Relaxed structures from a DFT study of these cases:
- pyridine adsorbed on bare cubic TaN(100), distorted
- the reaction pyridine → C5H4N* + H* (by C-H scission, on the surface's metal atoms) on bare cubic TaN(100), distorted
- the reaction pyridine → C5H4N* + H* (by C-H scission, with the H going to the surface's N) on bare cubic TaN(100), distorted

They can include metastable forms and reference structures, such as a clean host or a free molecule. Learned potentials proposed many of the starting structures, and made any amorphous part.

A slab (C5H5N49Ta48), relaxed in r2SCAN+rVV10 with the first 32 atoms held:
107
Lattice="12.4087 0 0 0 12.4087 0 0 0 25" pbc="T T F"
N 0 0 6
N 3.102 0 6
N 6.204 0 6
N 9.306 0 6
Ta 1.551 1.551 6
Ta 4.653 1.551 6
Ta 7.755 1.551 6
Ta 10.858 1.551 6
N 0 3.102 6
N 3.102 3.102 6
N 6.204 3.102 6
N 9.306 3.102 6
Ta 1.551 4.653 6
Ta 4.653 4.653 6
Ta 7.755 4.653 6
Ta 10.858 4.653 6
N 0 6.204 6
N 3.102 6.204 6
N 6.204 6.204 6
N 9.306 6.204 6
Ta 1.551 7.755 6
Ta 4.653 7.755 6
Ta 7.755 7.755 6
Ta 10.858 7.755 6
N 0 9.306 6
N 3.102 9.306 6
N 6.204 9.306 6
N 9.306 9.306 6
Ta 1.551 10.858 6
Ta 4.653 10.858 6
Ta 7.755 10.858 6
Ta 10.858 10.858 6
Ta 9.155 0.004 8.122
N 4.656 1.381 8.139
N 10.865 1.382 8.12
N 1.547 1.743 8.081
N 7.775 1.74 8.134
Ta 3.295 3.105 8.067
Ta 9.479 3.111 8.126
N 1.558 4.479 8.086
N 7.767 4.476 8.129
N 4.655 4.835 8.111
N 10.86 4.847 8.111
Ta 9.15 6.205 8.118
N 4.645 7.561 8.129
N 10.848 7.585 8.136
N 1.622 7.94 8.11
N 7.785 7.933 8.134
Ta 3.315 9.313 8.127
Ta 9.494 9.313 8.109
N 1.623 10.69 8.117
N 7.782 10.683 8.122
N 10.853 11.043 8.147
N 4.652 11.059 8.123
Ta 0.151 0.002 8.237
Ta 2.92 0.031 8.163
Ta 0.152 6.213 8.215
Ta 2.906 6.187 8.159
Ta 6.091 9.304 8.224
Ta 12.346 9.316 8.211
Ta 6.331 0.019 8.258
Ta 6.054 3.099 8.289
Ta 12.313 3.125 8.281
Ta 6.325 6.192 8.267
Ta 7.688 1.471 10.22
Ta 10.946 1.611 10.218
N 3.09 3.106 10.163
Ta 10.94 4.585 10.21
Ta 7.682 4.74 10.22
Ta 7.666 7.71 10.225
Ta 1.447 7.82 10.219
Ta 4.756 7.801 10.223
Ta 10.997 7.857 10.236
Ta 1.444 10.782 10.233
Ta 4.753 10.793 10.218
Ta 11 10.759 10.247
Ta 7.682 10.898 10.213
Ta 1.525 1.547 10.257
Ta 1.485 4.628 10.339
Ta 4.714 4.57 10.297
N 3.093 6.245 10.319
N 3.107 12.365 10.331
Ta 4.753 1.603 10.382
N 9.332 3.099 10.382
N 9.309 6.22 10.366
N 3.13 9.303 10.406
N 9.33 9.308 10.364
N 9.317 12.396 10.372
N 6.362 3.105 10.595
N 12.403 3.084 10.631
N 12.376 6.217 10.585
N 12.383 12.396 10.608
N 6.147 6.203 10.683
N 6.275 9.307 10.676
N 6.165 12.389 10.654
N 0.028 9.304 10.923
N 4.192 2.078 12.396
C 2.091 4.149 12.522
C 2.849 1.763 12.675
C 4.485 3.432 12.656
C 3.545 4.427 12.705
C 1.851 2.695 12.763
H 2.658 0.726 12.935
H 5.512 3.636 12.942
H 0.887 2.377 13.148
H 3.857 5.406 13.06
H 1.48 4.772 13.182

A slab (C5H5N49Ta48), relaxed in r2SCAN+rVV10 with the first 32 atoms held:
107
Lattice="12.4087 0 0 0 12.4087 0 0 0 25" pbc="T T F"
N 0 0 6
N 3.102 0 6
N 6.204 0 6
N 9.306 0 6
Ta 1.551 1.551 6
Ta 4.653 1.551 6
Ta 7.755 1.551 6
Ta 10.858 1.551 6
N 0 3.102 6
N 3.102 3.102 6
N 6.204 3.102 6
N 9.306 3.102 6
Ta 1.551 4.653 6
Ta 4.653 4.653 6
Ta 7.755 4.653 6
Ta 10.858 4.653 6
N 0 6.204 6
N 3.102 6.204 6
N 6.204 6.204 6
N 9.306 6.204 6
Ta 1.551 7.755 6
Ta 4.653 7.755 6
Ta 7.755 7.755 6
Ta 10.858 7.755 6
N 0 9.306 6
N 3.102 9.306 6
N 6.204 9.306 6
N 9.306 9.306 6
Ta 1.551 10.858 6
Ta 4.653 10.858 6
Ta 7.755 10.858 6
Ta 10.858 10.858 6
N 4.611 1.355 8.108
N 10.86 1.376 8.144
N 1.61 1.728 8.107
N 7.78 1.714 8.144
Ta 3.328 3.099 8.145
Ta 9.468 3.098 8.115
N 1.615 4.471 8.111
N 7.775 4.475 8.135
N 4.628 4.844 8.104
Ta 2.91 6.221 8.137
Ta 9.156 6.211 8.138
N 4.639 7.559 8.114
N 10.874 7.586 8.109
N 1.549 7.949 8.11
N 7.765 7.912 8.13
Ta 3.303 9.287 8.144
Ta 9.477 9.308 8.07
N 1.562 10.645 8.117
N 7.753 10.69 8.11
N 4.622 11.013 8.117
N 10.872 11.016 8.106
Ta 2.905 12.383 8.145
Ta 9.165 12.39 8.14
Ta 6.073 3.094 8.195
Ta 12.331 3.105 8.225
N 10.854 4.822 8.152
Ta 0.139 6.207 8.237
Ta 6.081 9.287 8.214
Ta 0.14 12.391 8.234
Ta 6.299 12.4 8.236
Ta 6.321 6.208 8.258
Ta 12.262 9.31 8.311
Ta 4.782 1.468 10.229
Ta 1.451 1.616 10.222
Ta 10.989 1.666 10.243
Ta 1.444 4.599 10.225
Ta 4.755 4.685 10.209
Ta 7.658 4.758 10.23
Ta 1.483 7.703 10.207
Ta 4.757 7.696 10.214
N 9.262 9.331 10.16
Ta 1.492 10.905 10.209
Ta 4.798 10.967 10.232
Ta 7.637 1.437 10.25
N 9.323 3.103 10.343
Ta 10.993 4.542 10.251
N 9.318 6.166 10.329
Ta 10.916 7.884 10.308
N 3.153 9.308 10.327
Ta 7.696 10.946 10.285
N 3.085 0.016 10.406
N 9.324 0.038 10.35
N 3.142 3.097 10.362
N 3.072 6.184 10.403
Ta 7.679 7.691 10.352
Ta 10.925 10.766 10.383
N 6.179 9.317 10.485
N 12.377 0.011 10.589
N 6.245 3.098 10.551
N 12.361 6.206 10.598
N 0.162 9.311 10.631
N 6.156 6.177 10.789
N 6.197 0.014 10.944
N 0.051 3.101 10.89
N 8.277 8.215 12.386
C 10.344 10.32 12.544
C 9.633 7.92 12.619
C 10.621 8.864 12.727
C 7.969 9.546 12.696
H 9.845 6.878 12.841
C 8.883 10.563 12.76
H 6.931 9.73 12.953
H 11.588 8.553 13.113
H 10.953 10.937 13.211
H 8.556 11.516 13.167

A slab (C5H5N49Ta48), relaxed in r2SCAN+rVV10 with the first 32 atoms held:
107
Lattice="12.4087 0 0 0 12.4087 0 0 0 25" pbc="T T F"
N 0 0 6
N 3.102 0 6
N 6.204 0 6
N 9.306 0 6
Ta 1.551 1.551 6
Ta 4.653 1.551 6
Ta 7.755 1.551 6
Ta 10.858 1.551 6
N 0 3.102 6
N 3.102 3.102 6
N 6.204 3.102 6
N 9.306 3.102 6
Ta 1.551 4.653 6
Ta 4.653 4.653 6
Ta 7.755 4.653 6
Ta 10.858 4.653 6
N 0 6.204 6
N 3.102 6.204 6
N 6.204 6.204 6
N 9.306 6.204 6
Ta 1.551 7.755 6
Ta 4.653 7.755 6
Ta 7.755 7.755 6
Ta 10.858 7.755 6
N 0 9.306 6
N 3.102 9.306 6
N 6.204 9.306 6
N 9.306 9.306 6
Ta 1.551 10.858 6
Ta 4.653 10.858 6
Ta 7.755 10.858 6
Ta 10.858 10.858 6
Ta 9.168 0.033 8.12
N 4.611 1.378 8.109
N 10.879 1.376 8.1
N 7.736 1.729 8.14
N 1.539 1.757 8.102
Ta 9.446 3.071 8.139
N 1.556 4.449 8.109
N 7.771 4.488 8.139
N 4.595 4.834 8.106
N 10.82 4.823 8.125
Ta 2.886 6.189 8.148
Ta 9.147 6.223 8.113
N 4.603 7.57 8.105
N 1.604 7.935 8.107
N 7.746 7.939 8.142
Ta 9.45 9.288 8.115
N 1.611 10.673 8.099
N 7.781 10.701 8.148
N 10.836 11.021 8.128
N 4.593 11.057 8.105
Ta 0.142 -0.001 8.216
Ta 2.889 0.025 8.156
Ta 6.284 0.002 8.231
Ta 3.292 3.101 8.155
Ta 6.049 3.111 8.192
Ta 0.135 6.201 8.208
Ta 6.283 6.207 8.227
N 10.851 7.576 8.154
Ta 3.322 9.312 8.157
Ta 6.059 9.32 8.192
Ta 12.327 9.298 8.221
Ta 12.256 3.093 8.276
Ta 7.611 1.438 10.243
Ta 1.473 1.533 10.203
Ta 4.763 1.473 10.224
Ta 10.958 4.581 10.212
Ta 1.464 4.673 10.207
Ta 4.77 4.732 10.221
Ta 7.62 4.767 10.241
Ta 7.625 7.643 10.241
Ta 4.762 7.674 10.224
Ta 1.425 7.828 10.227
Ta 10.978 10.718 10.23
Ta 1.43 10.771 10.218
Ta 4.76 10.944 10.224
Ta 7.619 10.976 10.248
Ta 10.91 1.65 10.331
N 3.132 3.104 10.345
N 9.263 3.128 10.334
Ta 10.98 7.861 10.251
N 9.309 9.3 10.347
N 9.285 12.398 10.344
N 3.063 6.22 10.394
N 9.291 6.211 10.356
N 3.131 9.303 10.357
N 3.06 12.393 10.405
N 6.218 3.104 10.544
N 6.228 9.31 10.541
N 12.371 12.388 10.532
N 12.368 6.213 10.595
N 0.091 3.122 10.664
N 6.174 0.001 10.932
N 6.177 6.209 10.921
N 0.019 9.306 10.933
N 10.725 1.672 12.555
H 10.014 3.62 12.629
H 11.388 12.129 12.738
C 10.285 2.759 13.231
C 11.014 0.573 13.29
C 10.139 2.79 14.603
C 10.878 0.526 14.663
H 9.784 3.699 15.072
H 11.128 12.019 15.182
C 10.435 1.653 15.347
H 10.321 1.645 16.423

A slab (C5H5N49Ta48), relaxed in r2SCAN+rVV10 with the first 32 atoms held:
107
Lattice="12.4087 0 0 0 12.4087 0 0 0 25" pbc="T T F"
N 0 0 6
N 3.102 0 6
N 6.204 0 6
N 9.306 0 6
Ta 1.551 1.551 6
Ta 4.653 1.551 6
Ta 7.755 1.551 6
Ta 10.858 1.551 6
N 0 3.102 6
N 3.102 3.102 6
N 6.204 3.102 6
N 9.306 3.102 6
Ta 1.551 4.653 6
Ta 4.653 4.653 6
Ta 7.755 4.653 6
Ta 10.858 4.653 6
N 0 6.204 6
N 3.102 6.204 6
N 6.204 6.204 6
N 9.306 6.204 6
Ta 1.551 7.755 6
Ta 4.653 7.755 6
Ta 7.755 7.755 6
Ta 10.858 7.755 6
N 0 9.306 6
N 3.102 9.306 6
N 6.204 9.306 6
N 9.306 9.306 6
Ta 1.551 10.858 6
Ta 4.653 10.858 6
Ta 7.755 10.858 6
Ta 10.858 10.858 6
Ta 9.153 0.011 8.112
N 4.593 1.373 8.105
N 10.845 1.385 8.144
N 1.602 1.748 8.103
N 7.769 1.732 8.15
Ta 9.458 3.112 8.115
N 1.607 4.483 8.111
N 7.774 4.482 8.128
N 10.853 4.834 8.146
N 4.637 4.86 8.097
Ta 9.172 6.214 8.122
N 4.664 7.553 8.07
N 10.856 7.586 8.143
N 1.59 7.943 8.1
N 7.755 7.933 8.135
Ta 9.451 9.302 8.113
N 1.599 10.671 8.105
N 7.765 10.694 8.143
N 4.59 11.039 8.099
N 10.841 11.031 8.138
Ta 0.143 0.005 8.187
Ta 2.875 0.003 8.156
Ta 6.283 0.011 8.22
Ta 3.315 3.122 8.152
Ta 6.067 3.105 8.209
Ta 12.328 3.108 8.226
Ta 0.159 6.207 8.188
Ta 2.911 6.222 8.168
Ta 3.319 9.276 8.177
Ta 6.045 9.307 8.223
Ta 12.322 9.309 8.23
Ta 6.321 6.213 8.27
Ta 7.633 1.44 10.248
Ta 4.779 1.48 10.227
Ta 1.442 1.641 10.223
Ta 10.989 1.672 10.243
Ta 10.992 4.543 10.243
Ta 1.426 4.571 10.226
Ta 4.765 4.626 10.208
Ta 7.672 4.744 10.223
Ta 7.661 7.648 10.227
Ta 1.413 7.84 10.222
Ta 10.978 7.874 10.242
Ta 10.979 10.748 10.238
Ta 1.43 10.777 10.225
Ta 4.771 10.97 10.214
Ta 7.624 10.983 10.241
N 9.299 0.003 10.346
N 3.06 6.199 10.328
Ta 4.705 7.776 10.314
N 3.068 0.011 10.354
N 3.142 3.091 10.394
N 9.322 3.101 10.358
N 9.317 6.21 10.363
N 9.317 9.312 10.352
N 3.106 9.353 10.372
N 12.377 0.007 10.538
N 12.384 6.206 10.54
N 6.265 9.33 10.533
N 6.257 3.095 10.586
N 6.154 6.18 10.687
N 0.022 3.102 10.935
N 0.012 9.313 10.926
N 6.187 0.007 10.954
N 4.516 7.876 12.537
H 3.669 5.991 12.627
H 5.355 9.763 12.698
C 3.96 6.85 13.22
C 4.866 8.97 13.251
C 3.738 6.885 14.584
C 4.662 9.08 14.612
H 3.287 6.026 15.064
H 4.966 9.988 15.115
C 4.087 8.02 15.304
H 3.92 8.077 16.372

A slab (C5H5N49Ta48), relaxed in r2SCAN+rVV10 with the first 32 atoms held:
107
Lattice="12.4087 0 0 0 12.4087 0 0 0 25" pbc="T T F"
N 0 0 6
N 3.102 0 6
N 6.204 0 6
N 9.306 0 6
Ta 1.551 1.551 6
Ta 4.653 1.551 6
Ta 7.755 1.551 6
Ta 10.858 1.551 6
N 0 3.102 6
N 3.102 3.102 6
N 6.204 3.102 6
N 9.306 3.102 6
Ta 1.551 4.653 6
Ta 4.653 4.653 6
Ta 7.755 4.653 6
Ta 10.858 4.653 6
N 0 6.204 6
N 3.102 6.204 6
N 6.204 6.204 6
N 9.306 6.204 6
Ta 1.551 7.755 6
Ta 4.653 7.755 6
Ta 7.755 7.755 6
Ta 10.858 7.755 6
N 0 9.306 6
N 3.102 9.306 6
N 6.204 9.306 6
N 9.306 9.306 6
Ta 1.551 10.858 6
Ta 4.653 10.858 6
Ta 7.755 10.858 6
Ta 10.858 10.858 6
N 4.61 1.356 8.099
N 10.839 1.39 8.139
N 1.586 1.741 8.104
N 7.783 1.713 8.145
Ta 9.443 3.125 8.108
N 1.586 4.459 8.104
N 4.595 4.82 8.089
Ta 2.885 6.206 8.148
Ta 9.175 6.182 8.117
N 4.598 7.567 8.053
N 10.84 7.59 8.147
N 1.602 7.952 8.11
Ta 9.446 9.32 8.111
N 1.597 10.676 8.101
N 4.613 11.044 8.102
N 10.866 11.028 8.138
Ta 9.171 12.389 8.111
Ta 0.159 0.005 8.198
Ta 2.889 0.006 8.16
Ta 3.318 3.091 8.17
Ta 6.049 3.101 8.194
Ta 12.316 3.109 8.242
N 7.739 4.492 8.168
N 10.869 4.831 8.152
Ta 0.148 6.214 8.196
N 7.761 7.895 8.156
Ta 3.326 9.309 8.181
Ta 6.049 9.291 8.205
Ta 12.326 9.305 8.235
N 7.755 10.678 8.151
Ta 6.296 12.403 8.235
Ta 6.229 6.195 8.265
Ta 7.636 1.428 10.238
Ta 4.778 1.466 10.218
Ta 1.435 1.621 10.221
Ta 10.981 1.671 10.234
Ta 10.981 4.55 10.248
Ta 1.439 4.607 10.222
Ta 7.633 7.651 10.249
Ta 1.418 7.844 10.228
Ta 10.979 7.872 10.247
Ta 10.975 10.745 10.237
Ta 1.423 10.786 10.223
Ta 4.775 10.941 10.224
Ta 7.632 10.97 10.245
N 3.131 3.095 10.341
N 9.313 3.113 10.347
Ta 7.641 4.755 10.255
N 3.037 6.217 10.294
Ta 4.728 7.679 10.34
N 9.307 9.296 10.345
N 9.306 -0.001 10.353
Ta 4.779 4.729 10.356
N 9.307 6.207 10.354
N 3.118 9.316 10.354
N 3.067 12.407 10.372
N 12.37 0.004 10.546
N 6.263 3.076 10.525
N 6.259 9.323 10.527
N 12.373 6.213 10.552
N 6.188 -0.001 10.921
N 0.038 3.108 10.885
N 0.015 9.318 10.928
N 6.269 6.222 11.214
N 4.674 5.104 12.448
C 5.641 6.215 12.581
C 4.93 7.542 12.71
H 5.581 8.393 12.903
H 2.881 4.282 13.017
C 3.495 5.18 13.066
H 6.367 5.987 13.381
C 3.687 7.531 13.392
C 2.994 6.358 13.636
H 3.25 8.481 13.687
H 2.031 6.353 14.129

A slab (C5H5N49Ta48), relaxed in r2SCAN+rVV10 with the first 32 atoms held:
107
Lattice="12.4087 0 0 0 12.4087 0 0 0 25" pbc="T T F"
N 0 0 6
N 3.102 0 6
N 6.204 0 6
N 9.306 0 6
Ta 1.551 1.551 6
Ta 4.653 1.551 6
Ta 7.755 1.551 6
Ta 10.858 1.551 6
N 0 3.102 6
N 3.102 3.102 6
N 6.204 3.102 6
N 9.306 3.102 6
Ta 1.551 4.653 6
Ta 4.653 4.653 6
Ta 7.755 4.653 6
Ta 10.858 4.653 6
N 0 6.204 6
N 3.102 6.204 6
N 6.204 6.204 6
N 9.306 6.204 6
Ta 1.551 7.755 6
Ta 4.653 7.755 6
Ta 7.755 7.755 6
Ta 10.858 7.755 6
N 0 9.306 6
N 3.102 9.306 6
N 6.204 9.306 6
N 9.306 9.306 6
Ta 1.551 10.858 6
Ta 4.653 10.858 6
Ta 7.755 10.858 6
Ta 10.858 10.858 6
N 4.591 1.372 8.099
N 10.842 1.375 8.139
N 1.601 1.74 8.105
N 7.768 1.713 8.145
Ta 9.454 3.102 8.113
N 1.592 4.468 8.101
N 7.759 4.476 8.135
N 10.853 4.823 8.143
N 4.665 4.857 8.071
Ta 9.17 6.201 8.121
N 4.639 7.55 8.096
N 10.851 7.579 8.144
N 1.608 7.926 8.112
N 7.773 7.932 8.128
Ta 9.456 9.303 8.116
N 1.602 10.662 8.103
N 7.763 10.678 8.149
N 4.594 11.038 8.105
N 10.85 11.024 8.143
Ta 9.155 12.395 8.113
Ta 3.32 3.134 8.176
Ta 6.048 3.102 8.223
Ta 12.324 3.099 8.228
Ta 0.158 6.203 8.187
Ta 2.913 6.19 8.168
Ta 3.314 9.288 8.152
Ta 6.065 9.305 8.209
Ta 12.33 9.3 8.228
Ta 0.144 12.405 8.188
Ta 2.876 12.406 8.157
Ta 6.284 12.401 8.222
Ta 6.323 6.198 8.269
Ta 4.772 1.443 10.214
Ta 7.628 1.427 10.243
Ta 1.433 1.632 10.225
Ta 10.982 1.661 10.239
Ta 10.982 4.535 10.241
Ta 1.415 4.568 10.221
Ta 7.661 4.764 10.227
Ta 7.674 7.668 10.223
Ta 1.428 7.838 10.227
Ta 4.762 7.789 10.206
Ta 10.991 7.868 10.243
Ta 10.991 10.739 10.243
Ta 1.443 10.769 10.223
Ta 4.779 10.931 10.227
Ta 7.634 10.97 10.248
N 9.302 -0.001 10.346
N 9.32 3.097 10.35
Ta 4.711 4.639 10.315
N 3.061 6.211 10.329
N 3.11 3.06 10.373
N 9.316 6.202 10.361
N 3.143 9.32 10.396
N 9.322 9.311 10.359
N 3.069 12.4 10.354
N 6.267 3.08 10.533
N 12.385 6.204 10.538
N 12.38 12.403 10.54
N 6.256 9.317 10.588
N 6.155 6.237 10.684
N 0.015 3.096 10.928
N 0.023 9.308 10.935
N 6.188 12.404 10.951
N 4.529 4.544 12.537
H 3.73 6.45 12.632
H 5.325 2.638 12.696
C 4.003 5.584 13.224
C 4.857 3.443 13.25
C 4.661 3.339 14.613
C 3.791 5.557 14.588
H 4.946 2.424 15.115
H 3.365 6.428 15.07
C 4.116 4.414 15.308
H 3.954 4.362 16.377

A slab (C5H5N49Ta48), relaxed in r2SCAN+rVV10 with the first 32 atoms held:
107
Lattice="12.4087 0 0 0 12.4087 0 0 0 25" pbc="T T F"
N 0 0 6
N 3.102 0 6
N 6.204 0 6
N 9.306 0 6
Ta 1.551 1.551 6
Ta 4.653 1.551 6
Ta 7.755 1.551 6
Ta 10.858 1.551 6
N 0 3.102 6
N 3.102 3.102 6
N 6.204 3.102 6
N 9.306 3.102 6
Ta 1.551 4.653 6
Ta 4.653 4.653 6
Ta 7.755 4.653 6
Ta 10.858 4.653 6
N 0 6.204 6
N 3.102 6.204 6
N 6.204 6.204 6
N 9.306 6.204 6
Ta 1.551 7.755 6
Ta 4.653 7.755 6
Ta 7.755 7.755 6
Ta 10.858 7.755 6
N 0 9.306 6
N 3.102 9.306 6
N 6.204 9.306 6
N 9.306 9.306 6
Ta 1.551 10.858 6
Ta 4.653 10.858 6
Ta 7.755 10.858 6
Ta 10.858 10.858 6
N 10.831 1.344 8.143
N 4.623 1.362 8.127
N 1.589 1.729 8.135
N 7.77 1.736 8.131
Ta 3.303 3.103 8.131
Ta 9.495 3.084 8.108
N 1.598 4.455 8.117
N 7.819 4.507 8.129
N 4.634 4.842 8.119
N 10.843 4.824 8.122
Ta 2.909 6.222 8.149
Ta 9.178 6.287 8.145
N 4.655 7.557 8.109
N 10.951 7.57 8.055
N 1.531 7.929 8.051
N 7.678 7.929 8.08
Ta 9.447 9.215 8.146
Ta 3.266 9.271 8.141
N 1.565 10.659 8.112
N 7.77 10.662 8.127
N 4.599 11.033 8.128
N 10.801 10.996 8.125
Ta 2.902 12.398 8.127
Ta 9.112 12.402 8.119
Ta 6.095 3.114 8.22
Ta 12.309 3.083 8.222
Ta 6.06 9.299 8.248
Ta 0.104 12.393 8.225
Ta 6.299 12.4 8.227
Ta 0.162 6.213 8.266
Ta 6.336 6.205 8.271
Ta 12.285 9.271 8.288
Ta 1.442 1.523 10.233
Ta 7.652 1.495 10.219
Ta 4.757 1.584 10.222
Ta 10.956 1.594 10.232
Ta 10.983 4.539 10.216
Ta 1.462 4.618 10.21
Ta 4.745 4.626 10.215
Ta 7.659 4.702 10.219
Ta 4.763 7.818 10.218
Ta 10.942 10.809 10.213
Ta 1.45 10.911 10.21
Ta 4.733 10.857 10.224
Ta 7.633 10.946 10.221
N 9.33 6.095 10.309
N 3.113 6.177 10.347
Ta 7.767 7.722 10.323
N 9.253 9.408 10.303
N 3.076 0.008 10.376
N 9.286 0.014 10.366
N 3.125 3.088 10.382
N 9.32 3.076 10.356
Ta 1.473 7.7 10.39
Ta 10.797 7.775 10.356
N 3.117 9.313 10.366
N 12.337 6.163 10.555
N 0.028 9.301 10.603
N 6.244 9.333 10.643
N 6.139 0.017 10.735
N 6.251 3.108 10.671
N 6.156 6.212 10.671
N 12.354 12.4 10.685
N 0.049 3.067 10.776
H 1.538 7.583 12.172
N 8.565 7.731 12.396
C 9.946 7.792 12.413
H 6.779 7.664 13.429
C 7.858 7.712 13.536
C 10.581 7.826 13.656
H 11.665 7.867 13.679
C 8.462 7.748 14.779
C 9.851 7.806 14.838
H 7.854 7.73 15.673
H 10.356 7.835 15.797

A slab (C5H5N49Ta48), relaxed in r2SCAN+rVV10 with the first 32 atoms held:
107
Lattice="12.4087 0 0 0 12.4087 0 0 0 25" pbc="T T F"
N 0 0 6
N 3.102 0 6
N 6.204 0 6
N 9.306 0 6
Ta 1.551 1.551 6
Ta 4.653 1.551 6
Ta 7.755 1.551 6
Ta 10.858 1.551 6
N 0 3.102 6
N 3.102 3.102 6
N 6.204 3.102 6
N 9.306 3.102 6
Ta 1.551 4.653 6
Ta 4.653 4.653 6
Ta 7.755 4.653 6
Ta 10.858 4.653 6
N 0 6.204 6
N 3.102 6.204 6
N 6.204 6.204 6
N 9.306 6.204 6
Ta 1.551 7.755 6
Ta 4.653 7.755 6
Ta 7.755 7.755 6
Ta 10.858 7.755 6
N 0 9.306 6
N 3.102 9.306 6
N 6.204 9.306 6
N 9.306 9.306 6
Ta 1.551 10.858 6
Ta 4.653 10.858 6
Ta 7.755 10.858 6
Ta 10.858 10.858 6
Ta 9.179 0.002 8.122
N 4.61 1.358 8.102
N 10.862 1.379 8.146
N 1.592 1.737 8.099
N 7.775 1.717 8.146
Ta 9.456 3.087 8.103
N 1.594 4.461 8.103
N 7.754 4.486 8.124
N 4.596 4.82 8.134
N 10.841 4.824 8.147
Ta 2.889 6.206 8.13
Ta 9.162 6.207 8.122
N 4.597 7.599 8.131
N 10.84 7.586 8.149
N 1.594 7.95 8.106
N 7.76 7.929 8.128
Ta 9.46 9.324 8.103
N 1.589 10.675 8.099
N 7.776 10.696 8.14
N 10.866 11.032 8.147
N 4.611 11.055 8.099
Ta 0.164 0.002 8.206
Ta 2.889 0.001 8.16
Ta 6.299 0.005 8.234
Ta 3.322 3.094 8.177
Ta 6.047 3.1 8.19
Ta 12.323 3.103 8.232
Ta 0.135 6.205 8.19
Ta 3.323 9.317 8.174
Ta 6.05 9.313 8.176
Ta 12.324 9.304 8.235
Ta 6.221 6.216 8.257
Ta 7.624 1.44 10.243
Ta 4.772 1.474 10.222
Ta 1.428 1.62 10.223
Ta 10.979 1.676 10.243
Ta 1.429 4.577 10.21
Ta 10.989 4.552 10.245
Ta 7.686 4.73 10.199
N 3.008 6.198 10.23
Ta 7.678 7.67 10.206
Ta 1.432 7.833 10.216
Ta 10.989 7.863 10.247
Ta 10.981 10.736 10.243
Ta 1.429 10.788 10.225
Ta 4.77 10.93 10.217
Ta 7.624 10.966 10.237
N 3.132 3.117 10.348
N 9.309 3.109 10.343
N 3.134 9.298 10.349
N 9.309 9.3 10.341
N 3.068 0 10.375
N 9.291 0.001 10.351
Ta 4.789 4.797 10.399
N 9.327 6.205 10.36
N 12.366 0.001 10.547
N 12.381 6.206 10.546
Ta 4.774 7.606 10.451
N 6.235 9.295 10.55
N 6.243 3.106 10.559
N 0.028 3.099 10.913
N 0.029 9.312 10.917
N 6.181 12.406 10.912
N 6.428 6.194 11.18
H 6.48 6.178 12.208
N 4.248 5.443 12.469
C 4.201 6.83 12.488
H 3.821 3.637 13.374
C 3.766 4.716 13.487
C 3.658 7.44 13.62
H 3.608 8.523 13.653
C 3.223 5.3 14.618
C 3.172 6.689 14.686
H 2.846 4.677 15.418
H 2.748 7.178 15.555
